Computed values

Ga3Al3P5As (Pmm2), +1% uniaxial strain along [100] / PBE+D3(BJ) (remark: doubtful) / electron effective mass: 0.18 m0
Cd1 Hg1 S1 Te1 (Pmm2), +1% biaxial strain in the (001) plane, other dimensions held / PBE / E$_{strain}$: 1.490 meV/atom / ⟨σ$_{∥}$⟩ (tension positive): 0.882 GPa